hexagonal Ni6Zn2Al (P-62m, hexagonal) by r²SCAN => Ni 3d PDOS at EF (states/eV/Ni atom) 0.67, Zn 3d PDOS at EF (states/eV/Zn atom) 0.013, Al 3p PDOS at EF (states/eV/Al atom) 0.20
monoclinic Ni8Si2Sb (C2/m, monoclinic) by r²SCAN => Ni 3d PDOS at EF (states/eV/Ni atom) 0.69, Si 3p PDOS at EF (states/eV/Si atom) 0.28, Sb 5s PDOS at EF (states/eV/Sb atom) 0.13, Sb 5p PDOS at EF (states/eV/Sb atom) 0.33
Zr2GaSb3 (P-4m2) by r²SCAN => Zr 4d PDOS at EF (states/eV/Zr atom) 0.53, Ga 4s PDOS at EF (states/eV/Ga atom) 0.043, Ga 4p PDOS at EF (states/eV/Ga atom) 0.23, Sb 5s PDOS at EF (states/eV/Sb atom) 0.009, Sb 5p PDOS at EF (states/eV/Sb atom) 0.17
monoclinic Y6RhTe5 (C2/m, monoclinic) by r2SCAN+rVV10 => Y 4d PDOS at EF (states/eV/Y atom) 0.71, Rh 4d PDOS at EF (states/eV/Rh atom) 0.13, Te 5s PDOS at EF (states/eV/Te atom) 0.005, Te 5p PDOS at EF (states/eV/Te atom) 0.073
half-Heusler HfIrBi (F-43m, cubic) by r²SCAN => Hf 5d PDOS at EF (states/eV/Hf atom) 0.012, Ir 5d PDOS at EF (states/eV/Ir atom) 0.00, Bi 6s PDOS at EF (states/eV/Bi atom) 0.00, Bi 6p PDOS at EF (states/eV/Bi atom) 0.002
CaCu2Ga3 (P6/mmm) by r²SCAN => Ca 3d PDOS at EF (states/eV/Ca atom) 0.26, Cu 3d PDOS at EF (states/eV/Cu atom) 0.079, Ga 4s PDOS at EF (states/eV/Ga atom) 0.049, Ga 4p PDOS at EF (states/eV/Ga atom) 0.25
monoclinic Y4Mg5Co2 (P2/m, monoclinic) by r²SCAN => Y 4d PDOS at EF (states/eV/Y atom) 1.02, Co 3d PDOS at EF (states/eV/Co atom) 0.34
hexagonal YNi3Al2 (P6/mmm, hexagonal) by r²SCAN => Y 4d PDOS at EF (states/eV/Y atom) 0.52, Ni 3d PDOS at EF (states/eV/Ni atom) 0.39, Al 3p PDOS at EF (states/eV/Al atom) 0.33